Calculated properties

compound  symmetry  system  theory  remark  result
step in which adsorbed Rh(CH₃)(CO)₂ and adsorbed H react to give adsorbed Rh(CO)₂ and adsorbed CH₄ on Rh(211)  -  -  optB88-vdW//rev-vdW-DF2  this method puts whole depositions too far uphill  ΔE of reaction with adsorbates at infinite separation -0.06 eV
pair of neutral Rb and Pb atoms in vacuum  -  lowest-energy spin-unrestricted solution found  scalar-relativistic r2SCAN  -  excess of α over β electrons at an interatomic distance of 1.4 Å 1; excess of α over β electrons at an interatomic distance of 1.5 Å 1; excess of α over β electrons at an interatomic distance of 1.6 Å 1; excess of α over β electrons at an interatomic distance of 1.8 Å 1; excess of α over β electrons at an interatomic distance of 2 Å 1; excess of α over β electrons at an interatomic distance of 2.2 Å 1
AlCl₂F* -> AlClF* + Cl* on γ-TiAl(110) with Al termination  -  -  optB88-vdW//rev-vdW-DF2  the same calculation in rev-vdW-DF2 missed its lab check  forward activation barrier from the adsorbed reactant 0.32 eV; saddle-point energy with respect to the gaseous reactant -1.80 eV
LaPdIn₂  #63  DFT-r2SCAN optimised structure, a0 < c0 < b0  r2SCAN with spin–orbit coupling + Boltzmann transport with a constant mean free path  not checked against measurements  transverse ordinary magnetoresistance Δρ/ρ0 (three-axis mean, B × mean free path = 100 T·nm) 1.8 %; transverse ordinary magnetoresistance Δρ/ρ0 (three-axis mean, B × mean free path = 1000 T·nm) 47 %; longitudinal orbital MR (three-axis average, field × mean free path = 100 T nm) 0.74 %; longitudinal orbital MR (three-axis average, field × mean free path = 1000 T nm) 15 %
Ru(0001), with a quarter layer of O in hcp hollows (2×2)  -  I atom (bonded to Hf, and to Ru of the surface) of intact adsorbed HfI4, coverage 0.99 per nm²  r2SCAN ΔSCF on r2SCAN+rVV10 geometries  not checked against measurements; partly dissociated, with a bond stretched by over 18%; a bond of the surface opens  I 3d5/2 core-level shift (CLS) from I bound to Hf in gas-phase HfI₄ after conversion to the vacuum scale by adding the adsorbate-free surface's work function -1.60 eV; initial-state component of the I 3d5/2 binding energy shift with respect to I bound to Hf in gaseous HfI₄, vacuum-referenced by adding the adsorbate-free surface's work function 0.66 eV; I 3d5/2 BE shift due to final-state effects, referenced to I bound to Hf in HfI₄ vapor (WF of the adsorbate-free surface added to the BE) -2.26 eV
Hf₀.₅Zr₀.₅O₂ (polar orthorhombic, No. 29) doped with Gd and Ta on 12.5% and 12.5% of the cation sites respectively  -  σ = 0, one Hf₁₂Zr₁₂Gd₄Ta₄O₆₄ SQS supercell, coherent polarization reversal with polar/spacer layer exchange  r2SCAN+rVV10  not checked against measurements; another path to the same state is lower  polarization switching barrier 69.0 meV per formula unit
the gas-phase reaction LaCp2(OH) → LaCp2 + OH  -  -  PBE0-D3(BJ)  -  initial-state La-O bond length for the ligand that is lost 2.135 Å; overall Wiberg-Mayer bond order between the leaving ligand and the rest of the complex 1.07; relaxed force constant of the bond that breaks 248 N/m; Bader fragment charge of the leaving ligand before dissociation -0.73 e; electronic dissociation energy to unrelaxed fragments 515 kJ/mol
amorphous Si₂N₂O (1.7 NH₂/nm², 3.4 OH/nm², 3.4 NH/nm²)  -  reaction N-H* + Si2H6 → N-SiH3* + SiH4, in-plane cell area 1.18 nm²  r2SCAN+rVV10  one patch of a glass that a learned potential made; the slab has a lower form  dTS(H–Si) of the bond formed in the reaction 2.57 Å; dTS(Si–N) of the bond formed in the reaction 1.86 Å; dTS(N–H) of the bond cleaved in the reaction 1.04 Å; transition-state distance of the cleaved Si-Si bond 3.01 Å; minimum possible magnitude of the transition state's imaginary frequency 154 cm-1